First-principles data

LaLi<sub>3</sub>Mn<sub>2</sub> (space group P6/mmm), -2.4% uniaxial deformation along [1-100]; GGA-PBEsol; total magnetic moment per atom 0.00 μ_B/atom